Computed values

We ran r2SCAN+rVV10 on C9H6BrClO (P21/c) and found that its average QTAIM atomic volume of C is 9.5 Å^3, its average QTAIM atomic volume of H is 6.1 Å^3, its average QTAIM atomic volume of O is 18.3 Å^3, its average QTAIM atomic volume of Br is 35.1 Å^3 and its average QTAIM atomic volume of Cl is 30.3 Å^3.
We ran DFT-r2SCAN on YSc4Rh5 (P4/mmm) and found that its principal EFG component V_zz at the Y site is -3.44 ×10²¹ V/m² and its asymmetry parameter η of the Y EFG tensor is 0.00.